Crystal, System, Method, Remark, Result
"freestanding (001)-oriented HfO2 thin film 8 cation layers thick, cut from the ferroelectric orthorhombic Pca2_1 phase", "polar axis: c, substitution: O → 2 F, substitutions per face per cell: 2, cell area: 26 Å², face labels: by as-cut polarization", PBEsol on r2SCAN+rVV10 geometries, "not checked against measurements; the film left that phase as it relaxed, and what it became depends on the search", "excess energy normalised to surface area, averaged over both sides, taking the crystal and free HF and H2O at 0 K as zero -1.403 J/m²; total energy referenced to the monoclinic (P21/c) bulk crystal and isolated HF and H2O at T = 0 K -226.7 meV per cation; ΔE_vac (P+ surface minus P− surface) 0.00 eV"
CNC(ads) → CN(ads) + C(ads) on Co(0001), -, r2SCAN+rVV10//rev-vdW-DF2, not checked against measurements, ΔE_rxn (species adsorbed separately) -0.75 eV
Pt adatom on Al/Pt-terminated fluorite PtAl2(110), non-reconstructed surface, PBEsol, the same calculation in r2SCAN missed its lab check on pure metals' adatoms; this ideal face wouldn't be stable in equilibrium, migration barrier parallel to [-110] 2.18 eV; activation energy for migration across [-110] 2.77 eV
adsorbed AlBr(N(CH3)2)2 on the aluminum-terminated (110) surface of Al3Ta, -, detailed balance with unit sticking on rev-vdW-DF2, this method missed its lab check on binding energies, log10 k_des(200 °C) in s⁻¹ -12.8; log10 k_des(300 °C) in s⁻¹ -7.1; log10 k_des(400 °C) in s⁻¹ -3.1
gas-phase reaction AlMe2(NMe2) → AlMe2 + NMe2, -, a collision-limit estimate on CCSD(T)//PBE0-D3(BJ), not checked against measurements, log10 of an upper bound on the high-pressure rate constant in s⁻¹ at 200 °C -24.9; log10 of an upper bound on the high-pressure rate constant in s⁻¹ at 300 °C -17.2; log10 of an upper bound on the high-pressure rate constant in s⁻¹ at 400 °C -11.8
CH3NHCHCH2* on Rh(111), -, rev-vdW-DF2, this method missed its lab check on binding energies, Gibbs free energy change on adsorption (harmonic) at 200 °C and 10 Pa -0.58 eV; Gibbs free energy change on adsorption (harmonic) at 300 °C and 10 Pa -0.30 eV; Gibbs free energy change on adsorption (harmonic) at 400 °C and 10 Pa -0.01 eV
C96H54 model of a-C:H at 36 at% H, "one HF molecule, static geometry at the minimum-energy site of one simulation cell, centre 2.38 Å from the closest atom of the guest-free glass, closest contact H···C = 2.12 Å", r2SCAN+rVV10, the glass is a bond-switching model, overall charge on the molecule by Bader partitioning -0.08 e; intramolecular bond length 0.959 Å; maximum displacement d_max of any glass atom 0.07 Å; glass deformation energy E_def 0.01 eV
gas-phase reaction Zr(OEt)4 + NH3 → Zr(NH2)(OEt)3 + EtOH, -, transition-state theory on PBE0-D3(BJ), not checked against measurements; the saddle lies below the separated products; the barrier from the reactants' complex may be much higher, log10 of the pseudo-first-order rate constant in s⁻¹ at 100 Pa of co-reactant and 200 °C -1.7; log10 of the pseudo-first-order rate constant in s⁻¹ at 100 Pa of co-reactant and 300 °C -1.0; log10 of the pseudo-first-order rate constant in s⁻¹ at 100 Pa of co-reactant and 400 °C -0.5
amorphous Ga2O3, "Ga atom (bonded to 5 O at 1.83 to 2.15 Å) (the higher in coupling of 2 such), defect-free, quenched sample 2", LAK on r2SCAN geometries, "such values missed their lab check; a learned potential made the glass; the sign means little, as η is near 1", ⁷¹Ga NMR quadrupolar coupling parameter C_Q 12.4 MHz
Si0.5Ge0.5(100) with coadsorbed OH (on every dimer Si) and H (on every dimer Ge) in an alternating-side pattern along the row, "etch step (*Ge)(*GeH)(*Si)Si(OH) + H2O(g) + H2O(g) → (*GeH)(*Si)Si(OH)2 + *GeH + H2O(g) (H2O breaking the Si-Ge back bond, with a second H2O as the proton's relay), scission of the 2.39 Å bond at the Si center initially coordinated by one O (1.66 Å), one Si (2.36 Å) and two Ge (2.39, 2.47 Å), 1.22 nm² cell", HSE06-D3(BJ)//r2SCAN+rVV10, r2SCAN+rVV10 missed its lab check on barriers; a higher saddle may lie on the way; a lower path may exist; one random arrangement of the alloy, "activation barrier relative to the adsorbed reactants 1.89 eV; ETS (relative to separated reactants) 0.62 eV; backward activation energy Ea,b (adsorbed products as reference) 1.42 eV"
non-crystalline InGaZnO4 formed by cooling at 270 kelvin per picosecond, "Zn atom (bonded to 3 O; 3.46 Å from the defect) at interstitial H (charge -1; as H on metal; nearest metals In at 1.7 Å, Zn at 3.0 Å, Ga at 3.2 Å, Zn at 3.4 Å and Zn at 3.5 Å)", HSE06 on r2SCAN geometries, such values missed their lab check; a learned potential made the glass; usually not the lowest form at this charge, ⁶⁷Zn quadrupole coupling constant (C_Q) 56.3 MHz
O at the (11-21)[1-100] symmetric tilt grain boundary of hcp Ti, solute coverage of one atom per 0.74 nm², PBEsol, only its sign in r2SCAN was checked against measurements; the host has moments that may be an artifact, "Rice-Wang strengthening energy per solute atom (positive = strengthening, negative = embrittling), solute in its most stable site on either fracture surface 0.01 eV"